wurtzite Al₀.₆₇Sc₀.₃₃N co-doped with Mg (2.08% of cation sites) and Hf (2.08% of cation sites) (stress-free, one Al₃₀Sc₁₆HfMgN₄₈ SQS, homogeneous ferroelectric reversal along the path through the layered-hexagonal nonpolar reference) was studied in LDA (remark: not checked against measurements), where its ferroelectric switching barrier equals 34.5 meV per formula unit, its total energy change on polarization reversal with the dopant configuration frozen equals 4.4 meV per formula unit and its half of the polarisation reversal 2P_s along the c-axis equals 104.0 μC cm⁻².
Within r2SCAN+rVV10, the reaction Ru(PhEt)(Et-chd) → Ru(PhEt)* + Et-chd (Ru(PhEt)(Et-chd) = (1-ethyl-1,4-cyclohexadiene)(ethylbenzene)ruthenium) at a full inhibitor layer of butylphosphonic acid (bound by BuPO3H2 + OH* → PC4H10O3* + H2O; 0.7 per nm²) on amorphous SiO₂ with a methylated surface, used as a model of SiOCH, having 2.8 Si-CH₃ and 1.4 OH per square nanometer (1.45 nm² periodic slab model) (remark: not checked against measurements; one patch of a glass that a learned potential made; the slab may have a lower form) is found to have a ΔE_rxn (separated reactants → separated products) of 3.31 eV.
polar orthorhombic (Pca21) ZrO2 with Lu on 12.5% of the cation sites and Ta on 12.5% of the cation sites (stress-free, one quasi-random Zr24Lu4Ta4O64 cell, uniform polarization reversal with the polar and spacer layers swapping roles) was studied in HSE06 on r2SCAN+rVV10 geometries (remark: not checked against measurements; may be too low, as this method's own top may lie elsewhere; another path to the same state is lower), where its ferroelectric switching barrier equals 29.2 meV per formula unit.
the reaction CF4* → CF3* + F* on Cu(111) was studied in rev-vdW-DF2, where its F-C bond length in the transition state (breaking bond) equals 2.14 Å, its transition-state imaginary-mode wavenumber with immobile slab atoms, sign dropped equals 216 cm^-1, its net Bader charge of the adsorbate at the transition state equals -0.53 e and its ZPE(TS) − ZPE(reactant state) equals -0.10 eV.